* Sb6S4Te5, neutral Sb vacancy (site 5 of 6) in a sheet, 30-atom cell: DFT (PBEsol) (remark: doubtful) workfunction 5.14 eV
* tetragonal Rh5InAl4 (P4/mmm), (110) surface, slab thickness = 8.4 Å: DFT (r2SCAN) workfunction 4.69 eV
* Zr3TiMo2N6 (P-1): HISS mean density of states in a window of roughly ±0.4 eV centred on E_F 0.247 states/eV per atom
* tetragonal Pb5SSe2Te2 (I4mm): r²SCAN+SOC (remark: doubtful: the gap is so narrow that the bands may be inverted) hole effective mass (harmonic mean over directions) 0.141 m0